Ca<sub>2</sub>LaNaSe<sub>4</sub> [Cmmm, No. 65]
functional: DFT-PBEsol
reciprocal of the direction-averaged inverse hole effective mass: 0.535 m_0

Be<sub>2</sub>Pb<sub>2</sub>SSe<sub>3</sub> [P3m1, No. 156]
functional: DFT-r2SCAN
reciprocal of the direction-averaged inverse hole effective mass: 0.556 m_0